When a (110) slab of Co₃ZrSc₂ (#123) (slab thickness = 8.8 Å) is calculated with PBEsol+DMFT, the long-time d-shell moment in the paramagnet (maximum over sites) is 0.382 Bohr magnetons, the largest instantaneous d-shell magnetic moment is 1.457 Bohr magnetons and the effective mass enhancement is 1.435.